Computed values

RPBE against the same mixture gives BiY2As (space group R-3m, rhombohedral) (compare: mixture) a RPBE reaction energy for formation from the competing phases of 26 meV/atom.
RPBE against the same mixture predicts that Zr3YSi4 (space group Pmma, orthorhombic) (compare: mixture) has a RPBE reaction energy for formation from the competing phases of 33 meV/atom.
RPBE against the same mixture gives Al4ScCu3O12 (space group Im-3, cubic) (compare: mixture) a RPBE reaction energy for formation from the competing phases of 76 meV/atom.
RPBE against the same mixture gives Ba2LuTaO6 (space group Fm-3m) (compare: mixture) a RPBE reaction energy for formation from the competing phases of -36 meV/atom.
RPBE against the same mixture gives Pb2Th3O8 (space group I4/mmm) (compare: mixture) a RPBE reaction energy for formation from the competing phases of 20 meV/atom.
RPBE against the same mixture gives Mo3BaO3N2 (space group P-4m2, tetragonal) (compare: mixture) a RPBE reaction energy for formation from the competing phases of 29 meV/atom.
RPBE against the same mixture predicts that ThIr5 (space group P6/mmm) (compare: mixture) has a RPBE reaction energy for formation from the competing phases of 25 meV/atom.
RPBE against the same mixture predicts that GdTa4C5 (space group R-3m) (compare: mixture) has a RPBE reaction energy for formation from the competing phases of -2 meV/atom.
RPBE against the same mixture gives Sn3Hf7O20 (space group Pc, monoclinic) (compare: mixture) a RPBE reaction energy for formation from the competing phases of 13 meV/atom.
RPBE against the same mixture gives Ni7Ta7B2P5 (space group Amm2, orthorhombic) (compare: mixture) a RPBE reaction energy for formation from the competing phases of 30 meV/atom.
RPBE against the same mixture gives NaIn2PS2 (space group I-4m2) (compare: mixture) a RPBE reaction energy for formation from the competing phases of -10 meV/atom.
RPBE against the same mixture gives CdBiNa3O5 (space group P-1, triclinic) (compare: mixture) a RPBE reaction energy for formation from the competing phases of 1 meV/atom.
RPBE against the same mixture gives Cr5Lu7O18 (space group P2_1/c, monoclinic) (compare: mixture) a RPBE reaction energy for formation from the competing phases of 39 meV/atom.
RPBE against the same mixture predicts that NiAs-type PtSb (space group P6_3/mmc, hexagonal) (compare: mixture) has a RPBE reaction energy for formation from the competing phases of -11 meV/atom.
RPBE against the same mixture gives KCaO6(O2) (space group I-4c2) (compare: mixture) a RPBE reaction energy for formation from the competing phases of 84 meV/atom.
RPBE against the same mixture predicts that SrAlO4B (space group P2_12_12_1, orthorhombic) (compare: mixture) has a RPBE reaction energy for formation from the competing phases of 6 meV/atom.
RPBE against the same mixture gives CaZrTeO6 (space group P312) (compare: mixture) a RPBE reaction energy for formation from the competing phases of 19 meV/atom.
RPBE against the same mixture predicts that Bi4Pt3Pr3 (space group I-43d, cubic) (compare: mixture) has a RPBE reaction energy for formation from the competing phases of 65 meV/atom.
RPBE against the same mixture predicts that Sn8AuPd (space group C222, orthorhombic) (compare: mixture) has a RPBE reaction energy for formation from the competing phases of 16 meV/atom.
RPBE against the same mixture predicts that Be2LiNaN2 (space group Aea2, orthorhombic) (compare: mixture) has a RPBE reaction energy for formation from the competing phases of 5 meV/atom.
RPBE against the same mixture predicts that NbNTe (space group P4/nmm, tetragonal) (compare: mixture) has a RPBE reaction energy for formation from the competing phases of 174 meV/atom.
RPBE against the same mixture predicts that Os3ThB2 (space group P6/mmm, hexagonal) (compare: mixture) has a RPBE reaction energy for formation from the competing phases of 72 meV/atom.
RPBE against the same mixture gives Pb2FeC6N6 (space group P-3, trigonal) (compare: mixture) a RPBE reaction energy for formation from the competing phases of 212 meV/atom.
RPBE against the same mixture predicts that NiMnAl2O6 (space group R3) (compare: mixture) has a RPBE reaction energy for formation from the competing phases of 38 meV/atom.